Task: estimate the rev-vdW-DF2 result for CCHCHCHC on Ru(10-15) (remark: this method missed its lab check).
Answer: formation energy w.r.t. CH4(g) + H2(g) 3.40 eV

Q: What does HISS give for an O vacancy holding two H in amorphous In-Ga oxide (In:Ga = 3:1) (mean over sites, Fermi level at the conduction band minimum, against ½O2 and ½H2) (remark: a learned potential made the glass; not checked against measurements)?
A: The formation energy at charge +2 is 3.11 eV and the formation energy at charge 0 is 4.32 eV.

Q: What does optB88-vdW//rev-vdW-DF2 give for atomic C adsorbed on Rh(111) precovered with 4.0 N per nm² (1.01 nm² cell) (remark: the same calculation in rev-vdW-DF2 missed its lab check on clean surfaces; the layer rearranges into a higher form than its reference, and a lower one may exist)?
A: The formation energy w.r.t. CH4(g) + H2(g) is 1.86 eV and the shift in adsorption energy vs. the clean surface (positive if weaker) is 0.39 eV.

Q: What does r²SCAN+rVV10//rev-vdW-DF2 give for c-CH2CHCHCHCHCH/Cu(111) (remark: the same calculation in rev-vdW-DF2 missed its lab check)?
A: The formation energy w.r.t. CH4(g) + H2(g) is 6.54 eV.

Q: What does optB88-vdW//rev-vdW-DF2 give for Sc(C2H5)Cp2 adsorbed on Al/Sc-terminated Al3Sc(111) (remark: the same calculation in rev-vdW-DF2 missed its lab check; some starts fell apart, so it may be short-lived)?
A: The formation energy (reference species: Sc(s), CH4(g), H2(g)) is 9.21 eV.

Task: estimate the DD-PBE0 result for F on O's site in amorphous In-Ga oxide (In:Ga = 2:1) (at an O site originally bonded to Ga at 1.92 Å, Ga at 1.94 Å, In at 2.06 Å, Fermi level at the conduction band minimum, against ½F2 and ½O2) (remark: a learned potential made the glass; not checked against measurements; one site in one model).
Answer: formation energy at charge -1 0.44 eV

Q: What does HSE06 hybrid DFT give for an intact O2 molecule in the interstitial space of amorphous In–Ga–Zn oxide (In/Ga/Zn = 5/1/6) (next to a cavity, relaxed structure at charge 0: triplet-state O2, first O not metal-bound, second O bound to In at 2.60 Å, EF = EC, O2 gas reference) (remark: a learned potential made the glass; not checked against measurements, and a related check on crystals missed; without dispersion; one site in one model)?
A: The formation energy at charge 0 is 1.30 eV, the formation energy at charge -1 is 0.64 eV and the formation energy at charge -2 is 0.45 eV.

Q: What does optB88-vdW//rev-vdW-DF2 give for HCOO adsorbed on Mo(110) precovered with 6.2 O per nm² (1.12 nm² cell) (remark: the same calculation in rev-vdW-DF2 missed its lab check on clean surfaces)?
A: The E_form (ref. H2O(g), CH4(g), H2(g)) is 0.04 eV and the shift in adsorption energy vs. the clean surface (positive if weaker) is 0.30 eV.

Q: What does r²SCAN+rVV10//rev-vdW-DF2 give for c-C(C)CCHCHCH/Ir(211) (remark: the same calculation in rev-vdW-DF2 missed its lab check)?
A: The formation energy w.r.t. CH4(g) + H2(g) is 6.18 eV.

Q: What does RPBE//rev-vdW-DF2 give for Ta(CH3)3Cl adsorbed on N-terminated ε-TaN(10-11) (remark: the same calculation in rev-vdW-DF2 missed its lab check; some starts fell apart, so it may be short-lived)?
A: The ΔEf [Ta(s), CH4(g), HCl(g), H2(g) reference] is 0.11 eV.

Q: What does HSE06 hybrid DFT give for interstitial F in amorphous InGaZnO4 of low density (5.24 g/cm³) (at a site where it rests at charge -1 as a fluoride ion, with F bonded to Zn at 2.01 Å, In at 2.16 Å, Fermi level at the conduction band minimum, against ½F2) (remark: a learned potential made the glass; not checked against measurements; one site in one model)?
A: The formation energy at charge -1 is -3.65 eV.

Q: What does RPBE//rev-vdW-DF2 give for adsorbed (CH3)3CNH on Si-terminated tetragonal MoSi2(112) (remark: the same calculation in rev-vdW-DF2 missed its lab check)?
A: The E_form (ref. CH4(g), NH3(g), H2(g)) is 2.85 eV.

Task: estimate the optB88-vdW//rev-vdW-DF2 result for CH2CHCHC on W(110) (remark: the same calculation in rev-vdW-DF2 missed its lab check).
Answer: formation energy w.r.t. CH4(g) + H2(g) 2.48 eV

Task: estimate the HSE06 hybrid DFT result for Cl on O's site in amorphous In-Ga-Zn oxide (In:Ga:Zn = 4:2:3) (at an O site originally bonded to In at 2.10 Å, In at 2.11 Å, In at 2.18 Å, Fermi level at the conduction band minimum, against ½Cl2 and ½O2) (remark: a learned potential made the glass; not checked against measurements; one site in one model; may include the glass's own relaxation; includes a lasting rearrangement of the glass).
Answer: formation energy at charge -1 3.54 eV

Task: estimate the HSE06 hybrid DFT result for interstitial oxygen in amorphous indium gallium zinc oxide (In:Ga:Zn = 3:1:2) (at a site where it rests at charge 0 as a peroxide ion, with O bonded to Ga at 1.95 Å, Zn at 2.38 Å, and O bonded to Zn at 1.98 Å, In at 2.40 Å, In at 2.50 Å, Fermi level at the conduction band minimum, against ½O2) (remark: a learned potential made the glass; not checked against measurements, and a related check on crystals missed; a single hole may be bound too weakly; one site in one model; includes a lasting rearrangement of the glass).
Answer: formation energy at charge -1 0.33 eV

Task: estimate the optB88-vdW//rev-vdW-DF2 result for CH3CH2CH2CH adsorbate on RuAl(100), Al-terminated (remark: the same calculation in rev-vdW-DF2 missed its lab check).
Answer: formation energy w.r.t. CH4(g) + H2(g) 2.75 eV